At the r²SCAN level, tetragonal USnN (uranium tin nitride) [P4/nmm, no. 129] shows a bulk resistivity times mean free path along the axis where the product is largest of 77.0 ×10⁻¹⁶ Ω m² and a spin polarization of the current of -26 %.
According to r²SCAN, tetragonal LaYSi (lanthanum yttrium silicide) [I4/mmm, no. 139] has an electric field gradient Vzz at Si of -0.85 ×10²¹ V/m² and a η of the EFG at Si of 0.00.